Computed values

| Crystal | Symmetry | System | Functional | Remark | Result |
|---|---|---|---|---|---|
| ordered Sr2AsCl0.5Br0.5 | P2/m | - | PBEsol | doubtful | ε∞ (isotropic average) 6.017; directionally averaged long-wavelength refractive index 2.453 |
| beta-TiBr3 | - | under an applied pressure of 2 GPa | LDA | doubtful: the average over energy may be far from the value at the Fermi level itself, and can even change the other way | DOS within ~0.2 eV of EF 0.966 states/eV per atom |
| rutile-type ZrO2 | - | biaxially strained by +1% in the (001) plane | PET-MAD-S 1.6 (machine-learned potential) | - | strain energy 2.634 meV per atom; average in-plane stress (tensile positive) 3.232 GPa |
| titanium tungsten oxide TiW2O8 | P-3m1 | - | r2SCAN+D3(BJ) | - | hole effective mass (harmonic mean over directions) 3.722 m0 |
| Zr4ZnC2Sb | P-6m2 | - | r2SCAN | - | E_form -0.77 eV/atom |
| LiMgPdSn-type VFeCoSi | - | - | PBEsol | - | average volume per atom 10.9 A^3/atom |
| SrAg2PbCl6 | R-3 | - | HSE06 | - | frequency of the lowest Γ-point optical mode (negative values denote imaginary frequencies) 15.29 1/cm |
| Ga4Te3Se | P3m1 | - | rVV10 | - | frequency of the lowest Γ-point optical mode (negative values denote imaginary frequencies) 16.84 1/cm |
| barium gold arsenide Ba2AuAs | R-3m | - | BEEF-vdW | - | E_form -1.04 eV/atom |
| anticotunnite Li2S | - | (100)-plane biaxial strain: -1.5%, cell clamped out of plane | PBEsol | - | strain energy 2.330 meV per atom; average in-plane stress (tensile positive) -1.841 GPa |
| titanium molybdenum rhenium sulfide TiMoReS6 | Cm | - | r2SCAN+D3(BJ) | - | minimum first-shell coordination distance d_min of Ti 2.387 Å; longest Ti bond length in the first coordination shell 2.448 Å |
| hafnium platinum zirconium nitride HfPt3Zr4N2 | Fmmm | - | MACE-MPA-0 (machine-learned potential) | doubtful: it relaxed to a cell whose proportions differ from the given one's by over 8% | K0 152 GPa |
| sodium niobium selenide NaNbSe2 | P6_3/mmc | - | HSE06@PBE | - | theoretical direct gap Eg,dir 1.659 eV |
| ordered Ga0.75Al0.25P0.5As0.5 | P3m1 | under uniaxial strain of +2.4% in the [1-100] direction | PBEsol | - | theoretical Eg 0.75 eV |
| Hf-Ti-Cu compound HfTiCu | I4mm | - | PBEsol | - | Debye temperature from elastic wave velocities 322.6 K |
| Sc-Pt-Al compound ScPtAl | P-62m | constrained to the ScPtGa lattice | r2SCAN | - | average distance from each atom to its closest neighbor 2.667 Å; ⟨d⟩ from the Al site to its 10 NNs 2.877 Å |